Calculated properties

Crystal & Space group & Case & Functional & Theoretical smallest direct gap [eV] & expt. \\
\hline
CaIrO3-type Al2O3 & Cmcm & at 3 GPa & HSE06 & 6.683 & Al2O3 (α, R-3c) at ambient pressure: band gap = 8.7 eV (single crystal) \\